crystal & space group & case & theory & remark & result \\
\hline
Mg2AgInSe4 & I-42m & - & optB88-vdW & - & volume per atom 28 Å³ per atom \\
CoPd & - & (10$\bar{1}$0)-cut slab, roughly 9 Å in thickness, corresponding to a {211} face of the cubic parent & DFT-PBEsol & - & lattice parameter a 2.634 Å; b 12.70 Å; average nearest-neighbor distance 2.475 Å; vertical distance between the top and bottom atoms 8.415 Å \\
Y$_{8}$GaP$_{3}$Se$_{4}$ & R$\bar{3}$m, #166 & Cl substitutional on Se (site 2 of 2), site fraction 1/8 & DFT-HSE06 & - & ΔE$_{sub}$ 1.0 eV \\
Sc$_{3}$CoIn$_{3}$Ge$_{2}$ & P$\bar{6}$2m, #189 & - & DFT-PBEsol & - & volume per atom 19 Å³ per atom \\
Zn$_{3}$Ga$_{3}$Al & R$\bar{3}$, #148 & neutral Al monovacancy, 28-atom supercell & DFT-r2SCAN & - & avg. 1NN radial relaxation around the defect (+ outward, − inward) -0.108 Å; largest atomic shift in the host crystal 0.308 Å \\
Co$_{4}$In$_{3}$Sn$_{4}$Pb & Amm2, #38 & - & r2SCAN+rVV10 & - & formation energy from the elements 0.1 eV/atom \\
NiBi$_{2}$F$_{8}$ & - & nanosheet & DFT-PBEsol & - & calculated energy separation between the highest filled and lowest empty states 0.880 eV \\
CoTeBr & C2/m, #12 & nanosheet, 1 monolayer & r2SCAN+rVV10 & - & E$_{vac}$ − E$_{CBM}$ 4.4 eV \\
Y3Fe2B2N3 & I4/mmm & (100) surface, 3.4 Å film & DFT-r2SCAN & doubtful & degree of spin polarisation around E$_{F}$ -24.91 % \\
TiMo$_{2}$Al & F$\bar{4}$3m, #216 & - & EAM (force field) & - & G$_{VRH}$ 51.84 GPa; VRH Young's modulus 138.1 GPa; single-crystal elastic constant C11 183.4 GPa; single-crystal elastic constant C12 113.7 GPa; single-crystal elastic constant C44 67.63 GPa; Poisson's ratio (Hill) 0.332 \\
Ca$_{3}$Pt$_{7}$Al$_{2}$ & C2/m, #12 & neutral Ca monovacancy (20-fold site), 36-atom supercell & DFT-HSE06 & - & electronic density of states near the Fermi level (within about 0.4 eV) 0.331 states/eV per atom \\
Cs$_{2}$TlMnCl$_{6}$ & Fm$\bar{3}$m, #225 & (1 1 0) surface, 7.5 Å slab & DFT-HSE06 & - & VBM depth below vacuum 6.8 eV \\
Si$_{3}$GeC$_{4}$ & Amm2, #38 & - & DFT-r2SCAN & - & bulk elastic modulus 203 GPa \\
La2Pd3InSn4 & P-4m2 & neutral Pd vacancy (5-fold site), 30-atom cell, from the pure elements & r2SCAN+SOC & doubtful: it includes the strain energy of another functional's geometry & defect formation enthalpy ΔH$_{f}$ 1.5 eV \\
LaVN$_{2}$ & P3$_{1}$, #144 & O substitutional on N, site fraction 1/18 & r2SCAN+rVV10 & - & electronic density of states near the Fermi level (within about 0.4 eV) 0.606 states/eV per atom \\
ZrSn$_{2}$S$_{4}$Se$_{2}$ & C2/m, #12 & nanosheet, 2 layers thick & HSE06+D3 & - & VBM depth below vacuum 6.9 eV \\